* LiCuInS3 (space group Imm2): DFT-PBEsol DOS within ~0.2 eV of E_F 0.387 states/eV per atom
* ordered Ti0.5Hf0.5WSi2 (space group Pmm2): r2SCAN+rVV10 DOS within ~0.2 eV of E_F 0.374 states/eV per atom
* Cu4CoNiSn2 (space group Amm2), under uniaxial strain of +2.4% in the [001] direction, other dimensions fixed: DFT (LDA) DOS within ~0.2 eV of E_F 0.584 states/eV per atom, E_strained − E_unstrained 5.039 meV per atom, uniaxial stress σ (positive in tension) 4.862 GPa
* Cu3PbO4 (space group Cm): DFT (LDA) DOS within ~0.2 eV of E_F 0.343 states/eV per atom